Relaxed structures from a DFT study of Ga on As's site at the Ga core of the Lomer edge dislocation in GaAs (F-43m)

They can include metastable forms and reference structures, such as a clean host or a free molecule. Learned potentials proposed many of the starting structures, and made any amorphous part.

The defect in the dipole's cell (As279Ga281), relaxed in r2SCAN:
560
Lattice="19.9079 -20.1493 -2.0116 19.9108 20.1493 1.9971 0 0 16.0337" pbc="T T T"
Ga 19.942 -18.007 -0.01
As 22.034 -16.573 -0.012
As 18.068 -16.514 -0.01
Ga 20.437 -12.251 -0.011
Ga 24.426 -12.285 -0.017
Ga 16.544 -12.142 -0.009
Ga 12.631 -11.978 -0.008
As 26.499 -10.868 -0.01
As 18.531 -10.755 -0.009
As 22.451 -10.813 -0.012
As 10.616 -10.674 -0.007
As 14.638 -10.679 -0.009
Ga 8.633 -6.676 -0.007
Ga 12.599 -6.675 -0.009
Ga 16.498 -6.564 -0.009
Ga 20.37 -6.479 -0.011
Ga 24.377 -6.464 -0.012
Ga 28.469 -6.37 -0.013
Ga 32.583 -6.371 -0.014
As 10.615 -5.365 -0.008
As 6.728 -5.225 -0.006
As 14.504 -5.224 -0.008
As 18.36 -5.043 -0.011
As 22.318 -5.027 -0.011
As 26.357 -4.972 -0.012
As 34.695 -4.973 -0.013
As 30.526 -4.85 -0.012
Ga 9.393 -1.226 -0.012
Ga 11.84 -1.225 -0.011
Ga 5.532 -0.845 -0.02
Ga 15.701 -0.845 -0.024
Ga 1.535 -0.744 -0.003
Ga 19.698 -0.744 -0.009
Ga 23.732 -0.699 -0.011
Ga 37.32 -0.699 -0.015
Ga 27.821 -0.62 -0.012
Ga 33.232 -0.619 -0.014
Ga 10.619 2.76 1.766
As 19.546 -19.409 1.994
Ga 18.288 -15.098 1.994
Ga 22.25 -15.148 1.989
As 20.326 -13.674 1.993
As 24.343 -13.739 1.988
As 16.475 -13.519 1.996
Ga 18.53 -9.361 1.995
Ga 22.454 -9.368 1.993
Ga 26.495 -9.378 1.991
Ga 30.526 -9.383 1.994
Ga 10.616 -9.332 1.997
Ga 14.627 -9.333 1.995
As 8.606 -8.018 1.997
As 12.625 -8.018 1.995
As 16.579 -7.934 1.995
As 20.472 -7.902 1.994
As 24.459 -7.922 1.994
As 28.51 -7.866 1.994
Ga 10.616 -4.032 1.995
Ga 6.848 -3.86 1.996
Ga 14.385 -3.859 1.995
Ga 18.167 -3.632 1.993
Ga 22.133 -3.596 1.994
Ga 26.223 -3.517 1.993
Ga 34.83 -3.518 1.991
Ga 30.527 -3.356 1.992
As 8.797 -2.51 1.994
As 12.435 -2.511 1.995
As 5.108 -2.228 1.996
As 16.125 -2.227 1.991
As 20.054 -2.153 1.994
As 24.062 -2.119 1.994
As 36.989 -2.119 1.989
As 28.226 -2.022 1.993
As 32.827 -2.022 1.991
Ga 8.222 1.865 1.987
Ga 13.016 1.864 1.988
Ga 4.048 2.096 1.999
Ga 17.186 2.096 1.994
Ga 21.2 2.142 1.994
Ga 25.134 2.205 1.994
Ga 35.92 2.205 1.988
Ga 28.794 2.682 1.991
Ga 32.259 2.681 1.99
As 6.243 3.419 1.991
As 14.991 3.419 1.99
As 19.107 3.576 1.994
As 23.074 3.635 1.994
As 26.772 3.933 1.992
As 34.28 3.932 1.99
As 30.526 4.279 1.991
Ga 8.595 7.761 1.966
Ga 12.64 7.761 1.967
Ga 16.717 7.864 1.992
Ga 20.706 7.898 1.994
Ga 24.598 8.007 1.992
Ga 28.512 8.171 1.991
As 10.617 9.268 1.998
As 14.644 9.281 2
As 18.691 9.336 1.996
As 22.612 9.395 1.993
As 26.504 9.47 1.992
Ga 24.645 13.585 1.992
Ga 16.768 13.685 1.997
Ga 20.773 13.67 1.994
As 18.825 15.122 1.996
As 22.783 15.106 1.992
Ga 19.941 -18.008 3.998
As 22.031 -16.567 3.997
As 18.068 -16.513 3.999
Ga 20.438 -12.252 3.998
Ga 24.426 -12.289 3.997
Ga 16.544 -12.143 4
Ga 12.631 -11.978 4.001
As 26.491 -10.861 4.003
As 18.531 -10.755 3.999
As 22.452 -10.814 3.997
As 10.616 -10.674 4.001
As 14.639 -10.679 4
Ga 8.633 -6.677 4.001
Ga 12.599 -6.676 3.999
Ga 16.498 -6.565 3.999
Ga 20.371 -6.479 3.998
Ga 24.377 -6.464 3.999
Ga 28.469 -6.371 4
Ga 32.583 -6.371 3.999
As 10.615 -5.366 3.998
As 6.728 -5.225 3.999
As 14.504 -5.225 3.998
As 18.36 -5.043 3.998
As 22.319 -5.027 3.999
As 26.357 -4.972 3.998
As 34.695 -4.973 3.996
As 30.526 -4.85 3.998
Ga 9.394 -1.23 4.002
Ga 11.839 -1.23 4.002
Ga 5.528 -0.849 4.011
Ga 15.704 -0.848 4.006
Ga 1.532 -0.746 4.004
Ga 19.701 -0.746 3.998
Ga 23.733 -0.699 3.998
Ga 37.319 -0.699 3.993
Ga 27.821 -0.619 3.997
Ga 33.232 -0.619 3.995
As 7.691 0.488 3.977
As 13.542 0.487 3.977
As 3.662 0.683 4
As 17.57 0.683 3.994
As 21.595 0.741 3.998
As 25.627 0.816 3.998
As 35.426 0.817 3.992
As 29.283 1.345 3.996
As 31.769 1.344 3.995
Ga 6.366 4.866 3.985
Ga 14.869 4.866 3.984
Ga 18.892 5.002 3.995
Ga 22.855 5.051 3.998
Ga 26.681 5.306 3.996
Ga 34.372 5.305 3.994
Ga 30.527 5.578 3.995
As 8.52 6.277 4.01
As 12.714 6.279 4.012
As 16.799 6.41 3.997
As 20.817 6.475 3.999
As 24.666 6.63 3.997
As 28.517 6.837 3.995
As 32.536 6.838 3.994
Ga 14.648 10.771 4.002
Ga 18.69 10.781 4
Ga 22.613 10.788 3.997
Ga 26.515 10.815 3.996
As 16.684 12.226 4.003
As 20.671 12.247 3.999
As 24.564 12.215 3.996
As 12.633 12.283 4.005
Ga 22.977 16.517 3.997
Ga 19.011 16.553 4
As 21.089 17.996 3.998
Ga 10.618 4.984 4.365
As 10.615 3.075 5.94
As 19.552 -19.407 6.004
Ga 18.289 -15.098 6.003
Ga 22.253 -15.146 6.002
As 20.327 -13.674 6.003
As 24.342 -13.738 6.003
As 16.476 -13.52 6.004
Ga 18.53 -9.362 6.004
Ga 22.455 -9.369 6.003
Ga 26.496 -9.382 6.014
Ga 30.526 -9.388 6.013
Ga 10.616 -9.332 6.005
Ga 14.627 -9.334 6.004
As 8.607 -8.019 6.006
As 12.625 -8.018 6.004
As 16.579 -7.934 6.003
As 20.473 -7.903 6.003
As 24.46 -7.924 6.005
As 28.51 -7.868 6.005
Ga 10.616 -4.038 6.005
Ga 6.845 -3.868 6.005
Ga 14.389 -3.867 6.004
Ga 18.171 -3.637 6.007
Ga 22.133 -3.596 6.002
Ga 26.222 -3.516 6.002
Ga 34.831 -3.517 6
Ga 30.527 -3.356 6.002
As 8.793 -2.519 6
As 12.439 -2.521 6.001
As 5.106 -2.233 6.013
As 16.126 -2.232 6.008
As 20.053 -2.152 6.003
As 24.061 -2.118 6.002
As 36.99 -2.118 5.998
As 28.225 -2.021 6.001
As 32.828 -2.022 5.999
Ga 8.092 1.87 5.97
Ga 13.14 1.87 5.968
Ga 4.026 2.082 6.006
Ga 17.207 2.082 6
Ga 21.201 2.142 6.002
Ga 25.133 2.205 6.002
Ga 35.92 2.205 5.996
Ga 28.794 2.683 6
Ga 32.258 2.681 5.999
As 6.205 3.467 6.012
As 15.028 3.466 6.01
As 19.11 3.582 6.003
As 23.074 3.636 6.003
As 26.771 3.933 6
As 34.28 3.933 5.998
As 30.526 4.279 5.999
Ga 8.58 7.768 6.043
Ga 12.655 7.77 6.044
Ga 16.717 7.86 6.006
Ga 20.706 7.897 6.003
Ga 24.598 8.007 6.001
Ga 28.512 8.171 6
As 10.617 9.262 6.015
As 14.652 9.289 6.014
As 18.691 9.335 6.005
As 22.611 9.395 6.001
As 26.504 9.47 6
Ga 24.645 13.585 6
Ga 16.767 13.684 6.008
Ga 20.773 13.67 6.004
As 18.824 15.122 6.005
As 22.782 15.105 6.002
Ga 19.948 -18.006 8.008
As 22.042 -16.568 8.007
As 18.072 -16.513 8.007
Ga 20.439 -12.252 8.008
Ga 24.431 -12.285 8.01
Ga 16.545 -12.143 8.008
Ga 12.631 -11.979 8.009
As 26.51 -10.883 8.01
As 18.532 -10.756 8.008
As 22.453 -10.815 8.007
As 10.616 -10.675 8.009
As 14.639 -10.68 8.008
Ga 8.633 -6.679 8.011
Ga 12.599 -6.678 8.009
Ga 16.499 -6.567 8.008
Ga 20.371 -6.481 8.008
Ga 24.375 -6.462 8.007
Ga 28.469 -6.37 8.009
Ga 32.583 -6.371 8.008
As 10.615 -5.367 8.01
As 6.728 -5.228 8.009
As 14.505 -5.228 8.008
As 18.36 -5.046 8.01
As 22.317 -5.026 8.007
As 26.356 -4.972 8.006
As 34.696 -4.972 8.004
As 30.526 -4.849 8.006
Ga 9.399 -1.247 8.003
Ga 11.835 -1.248 8.003
Ga 5.544 -0.835 8.009
Ga 15.688 -0.835 8.005
Ga 1.536 -0.748 8.014
Ga 19.697 -0.748 8.008
Ga 23.73 -0.699 8.006
Ga 37.322 -0.699 8.002
Ga 27.82 -0.619 8.005
Ga 33.233 -0.619 8.003
As 7.746 0.52 8.007
As 13.486 0.52 8.005
As 3.672 0.687 8.016
As 17.56 0.688 8.01
As 21.589 0.742 8.007
As 25.625 0.817 8.007
As 35.428 0.817 8.001
As 29.282 1.345 8.004
As 31.769 1.345 8.003
Ga 10.616 4.656 8.009
Ga 6.392 4.907 8.018
Ga 14.842 4.906 8.016
Ga 18.89 5.003 8.009
Ga 22.853 5.051 8.007
Ga 26.681 5.306 8.004
Ga 34.372 5.305 8.002
Ga 30.527 5.578 8.003
As 8.572 6.221 8.014
As 12.661 6.221 8.014
As 16.8 6.411 8.012
As 20.815 6.475 8.008
As 24.666 6.629 8.005
As 28.517 6.836 8.004
As 32.536 6.837 8.002
Ga 14.648 10.768 8.024
Ga 18.689 10.779 8.011
Ga 22.613 10.788 8.006
Ga 26.516 10.815 8.004
As 16.684 12.225 8.014
As 20.67 12.246 8.008
As 24.564 12.215 8.004
As 12.633 12.281 8.016
Ga 22.972 16.512 8.011
Ga 19.012 16.554 8.009
As 21.09 17.997 8.007
As 19.554 -19.406 10.012
Ga 18.291 -15.097 10.012
Ga 22.257 -15.145 10.013
As 20.328 -13.675 10.011
As 24.346 -13.74 10.012
As 16.476 -13.52 10.013
Ga 18.53 -9.363 10.012
Ga 22.455 -9.369 10.011
Ga 26.495 -9.384 10.009
Ga 30.526 -9.394 10.014
Ga 10.616 -9.334 10.014
Ga 14.627 -9.335 10.012
As 8.606 -8.021 10.014
As 12.625 -8.02 10.012
As 16.579 -7.936 10.012
As 20.473 -7.905 10.011
As 24.46 -7.924 10.008
As 28.511 -7.87 10.009
Ga 10.616 -4.032 10.011
Ga 6.847 -3.868 10.013
Ga 14.387 -3.868 10.012
Ga 18.164 -3.63 10.011
Ga 22.131 -3.596 10.011
Ga 26.221 -3.516 10.01
Ga 34.832 -3.517 10.008
Ga 30.527 -3.356 10.009
As 8.791 -2.514 10.011
As 12.442 -2.515 10.012
As 5.119 -2.221 10.016
As 16.113 -2.22 10.012
As 20.05 -2.15 10.013
As 24.059 -2.117 10.011
As 36.993 -2.117 10.006
As 28.224 -2.021 10.01
As 32.829 -2.022 10.008
Ga 8.171 1.902 10.012
Ga 13.062 1.902 10.011
Ga 4.049 2.093 10.02
Ga 17.185 2.093 10.014
Ga 21.194 2.143 10.012
Ga 25.131 2.205 10.011
Ga 35.922 2.206 10.005
Ga 28.793 2.683 10.008
Ga 32.259 2.682 10.007
As 10.616 3.1 10.012
As 6.236 3.466 10.021
As 14.997 3.465 10.019
As 19.1 3.581 10.014
As 23.069 3.635 10.011
As 26.77 3.933 10.009
As 34.282 3.932 10.006
As 30.526 4.279 10.008
Ga 8.602 7.72 10.032
Ga 12.632 7.72 10.032
Ga 16.712 7.864 10.018
Ga 20.704 7.897 10.013
Ga 24.597 8.006 10.009
Ga 28.512 8.17 10.008
As 10.617 9.246 10.023
As 14.632 9.266 10.02
As 18.689 9.334 10.014
As 22.61 9.394 10.01
As 26.503 9.469 10.008
Ga 24.645 13.582 10.009
Ga 16.77 13.687 10.017
Ga 20.772 13.668 10.014
As 18.826 15.124 10.013
As 22.782 15.103 10.014
Ga 19.948 -18.006 12.017
As 22.043 -16.569 12.016
As 18.072 -16.514 12.016
Ga 20.438 -12.251 12.016
Ga 24.43 -12.285 12.016
Ga 16.544 -12.143 12.017
Ga 12.631 -11.979 12.018
As 26.501 -10.87 12.009
As 18.531 -10.756 12.016
As 22.452 -10.815 12.015
As 10.616 -10.675 12.018
As 14.638 -10.68 12.017
Ga 8.633 -6.678 12.017
Ga 12.599 -6.677 12.015
Ga 16.498 -6.567 12.016
Ga 20.371 -6.48 12.013
Ga 24.377 -6.465 12.013
Ga 28.468 -6.371 12.012
Ga 32.584 -6.372 12.012
As 10.615 -5.366 12.014
As 6.728 -5.227 12.018
As 14.504 -5.227 12.017
As 18.36 -5.045 12.012
As 22.318 -5.027 12.015
As 26.356 -4.972 12.013
As 34.695 -4.973 12.011
As 30.526 -4.85 12.013
Ga 9.399 -1.245 12.018
Ga 11.834 -1.245 12.018
Ga 5.551 -0.829 12.019
Ga 15.68 -0.828 12.015
Ga 1.541 -0.745 12.024
Ga 19.692 -0.744 12.017
Ga 23.729 -0.698 12.015
Ga 37.324 -0.698 12.01
Ga 27.82 -0.619 12.014
Ga 33.233 -0.619 12.012
As 7.75 0.523 12.02
As 13.481 0.524 12.018
As 3.677 0.692 12.025
As 17.555 0.692 12.019
As 21.587 0.743 12.016
As 25.624 0.817 12.015
As 35.429 0.818 12.009
As 29.282 1.345 12.012
As 31.769 1.344 12.011
Ga 6.401 4.905 12.032
Ga 14.833 4.904 12.03
Ga 18.886 5.005 12.019
Ga 22.852 5.051 12.016
Ga 26.68 5.306 12.013
Ga 34.372 5.305 12.011
Ga 30.527 5.578 12.012
As 8.579 6.214 12.035
As 12.654 6.213 12.035
As 16.795 6.409 12.021
As 20.814 6.474 12.017
As 24.665 6.629 12.014
As 28.517 6.836 12.012
As 32.536 6.837 12.011
Ga 14.648 10.765 12.02
Ga 18.688 10.779 12.019
Ga 22.613 10.787 12.014
Ga 26.515 10.813 12.013
As 16.683 12.225 12.017
As 20.669 12.244 12.016
As 24.564 12.213 12.013
As 12.632 12.279 12.02
Ga 22.98 16.519 12.015
Ga 19.013 16.554 12.018
As 21.093 17.999 12.017
Ga 10.616 4.63 12.054
As 19.548 -19.408 14.02
Ga 18.289 -15.098 14.02
Ga 22.253 -15.145 14.021
As 20.326 -13.675 14.019
As 24.344 -13.743 14.018
As 16.475 -13.52 14.021
Ga 18.53 -9.361 14.02
Ga 22.454 -9.368 14.017
Ga 26.495 -9.383 14.014
Ga 30.526 -9.386 14.01
Ga 10.616 -9.332 14.022
Ga 14.627 -9.333 14.02
As 8.607 -8.018 14.022
As 12.624 -8.017 14.021
As 16.578 -7.934 14.021
As 20.472 -7.902 14.018
As 24.46 -7.924 14.018
As 28.509 -7.867 14.017
Ga 10.616 -4.036 14.019
Ga 6.845 -3.866 14.022
Ga 14.388 -3.865 14.02
Ga 18.17 -3.635 14.014
Ga 22.132 -3.596 14.018
Ga 26.222 -3.517 14.017
Ga 34.831 -3.518 14.016
Ga 30.527 -3.356 14.017
As 8.794 -2.518 14.022
As 12.438 -2.519 14.023
As 5.108 -2.231 14.014
As 16.125 -2.229 14.01
As 20.052 -2.151 14.02
As 24.061 -2.118 14.019
As 36.991 -2.118 14.014
As 28.225 -2.022 14.018
As 32.828 -2.022 14.016
Ga 8.177 1.89 14.039
Ga 13.055 1.89 14.038
Ga 4.054 2.094 14.032
Ga 17.18 2.094 14.026
Ga 21.193 2.144 14.021
Ga 25.131 2.205 14.019
Ga 35.922 2.205 14.014
Ga 28.793 2.683 14.017
Ga 32.259 2.681 14.016
As 6.242 3.463 14.034
As 14.991 3.462 14.032
As 19.099 3.58 14.022
As 23.07 3.635 14.02
As 26.77 3.933 14.017
As 34.282 3.932 14.015
As 30.526 4.278 14.016
Ga 8.588 7.739 14.03
Ga 12.647 7.739 14.029
Ga 16.713 7.863 14.025
Ga 20.705 7.898 14.021
Ga 24.598 8.006 14.018
Ga 28.512 8.17 14.016
As 10.617 9.251 14.026
As 14.641 9.279 14.02
As 18.69 9.333 14.022
As 22.611 9.394 14.018
As 26.504 9.469 14.017
Ga 24.645 13.583 14.016
Ga 16.767 13.684 14.022
Ga 20.772 13.668 14.018
As 18.825 15.122 14.021
As 22.783 15.103 14.015
As 10.616 3.096 14.093
As 7.692 0.495 16.023
As 13.541 0.497 16.022
As 3.666 0.685 16.031
As 17.567 0.686 16.025
As 21.593 0.741 16.023
As 25.626 0.816 16.023
As 35.427 0.817 16.018
As 29.283 1.345 16.021
As 31.769 1.344 16.02
Ga 6.399 4.901 16.048
Ga 14.835 4.901 16.046
Ga 18.89 5.004 16.027
Ga 22.854 5.051 16.024
Ga 26.681 5.306 16.021
Ga 34.372 5.305 16.019
Ga 30.527 5.578 16.02
As 8.565 6.243 16.023
As 12.669 6.243 16.024
As 16.798 6.406 16.027
As 20.817 6.474 16.024
As 24.667 6.629 16.022
As 28.517 6.837 16.021
As 32.536 6.837 16.019
Ga 14.648 10.766 16.024
Ga 18.689 10.78 16.025
Ga 22.613 10.788 16.022
Ga 26.516 10.815 16.021
As 16.683 12.225 16.027
As 20.671 12.247 16.024
As 24.565 12.215 16.021
As 12.634 12.282 16.028
Ga 22.974 16.514 16.018
Ga 19.012 16.554 16.025
As 21.091 17.998 16.024
Ga 10.617 4.702 16.18
